Formula  Space group  System  Method  Result  expt.
W2Mo3  C2/m  +0.75% uniaxial strain along [100]  r2SCAN  lattice constant a 9.975 Å; lattice constant b 3.155 Å; lattice constant c 7.083 Å; density 13.73 g/cm³; mean distance to the nearest neighbour 2.733 Å; shortest distance from W to its first shell of neighbours 2.735 Å  -
HfTi4N5  Immm  -  PBEsol  lattice constant a 3.021 Å; lattice constant b 4.279 Å; lattice constant c 15.12 Å; density 7.479 g/cm³; mean distance to the nearest neighbour 2.111 Å  -
tetragonal Ge₅N₈Si  I4̄  -  PBEsol  lattice constant a 6.798 Å; lattice constant c 6.741 Å; density 5.365 g/cm³; mean distance to the nearest neighbour 1.815 Å; shortest distance from Si to its first shell of neighbours 1.761 Å; longest distance from Si to its first shell of neighbours 1.761 Å  -
rhombohedral Co₃F₁₂HfRb₂  R3̄m  -  PBE+U  lattice constant a 7.450 Å; lattice constant c 19.53 Å  -
monoclinic Ge₄S₃Se₅  C2  +2% (001) biaxial strain  PBE  lattice constant a 11.48 Å; lattice constant b 6.060 Å; lattice constant c 11.07 Å; density 3.720 g/cm³; mean distance to the nearest neighbour 2.323 Å; shortest distance from Ge to its first shell of neighbours 2.264 Å  -
SbVS4  P3m1  -2% biaxial strain in the (0001) plane  PBE+D3(BJ)  lattice constant a 3.399 Å; lattice constant c 11.60 Å; density 4.307 g/cm³; mean distance to the nearest neighbour 2.480 Å; shortest distance from Sb to its first shell of neighbours 2.571 Å; longest distance from Sb to its first shell of neighbours 2.572 Å  -
monoclinic AlCoNa₂O₄  C2/m  -  PBEsol  lattice constant a 10.62 Å; lattice constant b 2.878 Å; lattice constant c 4.964 Å; density 4.339 g/cm³; mean distance to the nearest neighbour 2.020 Å; β of the conventional cell 98.81 °  -
CdAlInTe4  I-4  -  r2SCAN  lattice constant a 6.243 Å; lattice constant c 12.38 Å; density 5.266 g/cm³; mean distance to the nearest neighbour 2.694 Å  -
PtCu2  C2/m  -  PBE  lattice constant a 8.225 Å; lattice constant b 3.833 Å; lattice constant c 5.272 Å; density 13.40 g/cm³; mean distance to the nearest neighbour 2.604 Å; β of the conventional cell 106.1 °  -
hexagonal Ag₃GeLa₃Si₂  P6̄  +1% (0001) biaxial strain  r2SCAN  lattice constant a 7.459 Å; lattice constant c 4.361 Å; density 6.867 g/cm³; mean distance to the nearest neighbour 2.929 Å; shortest distance from Si to its first shell of neighbours 2.838 Å; longest distance from Si to its first shell of neighbours 3.131 Å  -
cubic BaMoO₃  -  -  PBEsol  lattice constant a 4.011 Å; density 7.237 g/cm³; mean distance to the nearest neighbour 2.172 Å; shortest distance from Mo to its first shell of neighbours 2.006 Å; longest distance from Mo to its first shell of neighbours 2.006 Å  a = 4.04 Å (perovskite type), density 7.079 g/cm³ (perovskite type, X-ray cell volume)
cubic K₂O₃Sn₂  -  +0.8% (111) biaxial strain  PBEsol  lattice constant a 8.350 Å; density 4.149 g/cm³; mean distance to the nearest neighbour 2.286 Å; shortest distance from K to its first shell of neighbours 2.827 Å; longest distance from K to its first shell of neighbours 2.985 Å; strain normal to the (111) plane -0.381 %  unstrained K2O3Sn2 (rhombohedral, R-3m): density 3.98 g/cm³
tetragonal H₂Zr  -  -  PBEsol  lattice constant a 3.523 Å; lattice constant c 4.313 Å; density 5.784 g/cm³; mean distance to the nearest neighbour 2.065 Å; shortest distance from Zr to its first shell of neighbours 2.065 Å; longest distance from Zr to its first shell of neighbours 2.065 Å  a = 3.519 Å (tetragonal, 298 K, body-centred tetragonal cell), density 5.6 g/cm³ (298 K)
hexagonal MoS₈W₃  P6̄m2  -  rVV10  lattice constant a 3.214 Å; lattice constant c 24.93 Å; density 6.731 g/cm³; mean distance to the nearest neighbour 2.439 Å  -
cubic Ga₂O₇Si₂  Fd3̄m  external pressure of 6 GPa  PBEsol  lattice constant a 9.074 Å; density 5.470 g/cm³; mean distance to the nearest neighbour 1.809 Å  -
Ge2Si  Pmn21  -3% uniaxial strain along [001]  LDA  lattice constant a 3.958 Å; lattice constant b 11.89 Å; lattice constant c 5.365 Å; density 4.562 g/cm³; mean distance to the nearest neighbour 2.381 Å; shortest distance from Ge to its first shell of neighbours 2.371 Å  -
hexagonal Ag₃Bi₂K₃  P6̄m2  -  r2SCAN  lattice constant a 5.446 Å; lattice constant c 9.866 Å; density 5.628 g/cm³; mean distance to the nearest neighbour 3.080 Å  -
orthorhombic C₃HfTa₂  Immm  +1.5% (001) biaxial strain  PBEsol  lattice constant a 3.224 Å; lattice constant b 4.554 Å; lattice constant c 9.448 Å; density 13.80 g/cm³; mean distance to the nearest neighbour 2.248 Å; shortest distance from Ta to its first shell of neighbours 2.242 Å  -
γ-AlTi  P4/mmm  external pressure of 3 GPa  PBEsol  lattice constant a 2.775 Å; lattice constant c 3.999 Å; density 4.036 g/cm³; mean distance to the nearest neighbour 2.775 Å; shortest distance from Ti to its first shell of neighbours 2.775 Å; longest distance from Ti to its first shell of neighbours 2.801 Å  AlTi (tetragonal P4/mmm): a = 2.826, c = 4.074 Å (phase in multiphase Dy-doped Ti-Al alloy, XRD Rietveld refinement); AlTi (γ, L1_0, P4/mmm) at ambient pressure: density 3.837 g/cm³
tetragonal AgIn₂Sn₂  I4mm  -1.5% (001) biaxial strain  PBEsol  lattice constant a 3.201 Å; lattice constant c 23.15 Å; density 8.047 g/cm³; mean distance to the nearest neighbour 3.082 Å; shortest distance from Sn to its first shell of neighbours 3.024 Å; longest distance from Sn to its first shell of neighbours 3.434 Å  -
WMoGe2Si2  Cm  +2% biaxial strain in the (001) plane  PBEsol  lattice constant a 8.166 Å; lattice constant b 4.693 Å; lattice constant c 9.138 Å; density 9.126 g/cm³; mean distance to the nearest neighbour 2.621 Å; shortest distance from W to its first shell of neighbours 2.582 Å  -
tetragonal Al₅As₇In₂  I4̄m2  -  PBEsol  lattice constant a 4.099 Å; lattice constant c 40.52 Å; density 4.337 g/cm³; mean distance to the nearest neighbour 2.489 Å  -
trigonal As₄Ga₅In₃N₄  P3m1  -  PBE  lattice constant a 3.752 Å; lattice constant c 25.13 Å; density 5.684 g/cm³; mean distance to the nearest neighbour 2.232 Å; shortest distance from In to its first shell of neighbours 2.169 Å; longest distance from In to its first shell of neighbours 2.617 Å  -
orthorhombic CoFe₂  Fmmm  +0.75% (010) biaxial strain  PBEsol  lattice constant a 2.810 Å; lattice constant b 3.945 Å; lattice constant c 11.96 Å; density 8.547 g/cm³; mean distance to the nearest neighbour 2.422 Å; shortest distance from Co to its first shell of neighbours 2.422 Å  -
orthorhombic CdHgSSe  Pmm2  -  r2SCAN  lattice constant a 4.270 Å; lattice constant b 4.273 Å; lattice constant c 6.008 Å; density 6.424 g/cm³; mean distance to the nearest neighbour 2.585 Å  -
B20 NiSi  -  -  PBE  lattice constant a 4.518 Å; density 6.250 g/cm³; mean distance to the nearest neighbour 2.365 Å; shortest distance from Si to its first shell of neighbours 2.365 Å; longest distance from Si to its first shell of neighbours 2.450 Å  NiSi (Pnma): density 5.927 g/cm³ (X-ray)
monoclinic Ge₃N₈Si₃  Pm  uniaxial strain ε = -1% along [001]  PBE  lattice constant a 7.877 Å; lattice constant b 3.020 Å; lattice constant c 7.821 Å; density 4.245 g/cm³; mean distance to the nearest neighbour 1.777 Å; shortest distance from N to its first shell of neighbours 1.738 Å  -
ZrSi3C2Ge2  Cmm2  at 5 GPa  r2SCAN  lattice constant a 6.093 Å; lattice constant b 7.420 Å; lattice constant c 5.509 Å; density 4.597 g/cm³; mean distance to the nearest neighbour 2.038 Å; mean distance from the Zr site to its 4 nearest neighbours 2.419 Å  -
tetragonal Cu  I4/mmm  -  PBEsol  lattice constant a 2.913 Å; lattice constant c 2.687 Å; density 9.253 g/cm³; mean distance to the nearest neighbour 2.459 Å; shortest distance from Cu to another atom 2.459 Å  Cu (fc cubic, Fm-3m): density 8.96 g/cm³ (293 K)
monoclinic InN₈Sc₄Y₃  Pm  external pressure of 6 GPa  PBE  lattice constant a 5.715 Å; lattice constant b 3.290 Å; lattice constant c 10.84 Å; density 5.569 g/cm³; mean distance to the nearest neighbour 2.270 Å; shortest distance from Sc to its first shell of neighbours 2.206 Å  -
HgGeSb2  R3m  +1.6% uniaxial strain along [0001]  PBEsol  lattice constant a 4.473 Å; lattice constant c 22.04 Å; density 6.742 g/cm³; mean distance to the nearest neighbour 2.694 Å; shortest distance from Sb to its first shell of neighbours 2.638 Å; longest distance from Sb to its first shell of neighbours 2.826 Å  -
LaYAl2O6  R32  -1.2% biaxial strain in the (0001) plane  PBEsol  lattice constant a 5.246 Å; lattice constant c 12.93 Å; density 6.106 g/cm³; mean distance to the nearest neighbour 1.969 Å; shortest distance from Al to its first shell of neighbours 1.874 Å; longest distance from Al to its first shell of neighbours 1.894 Å  -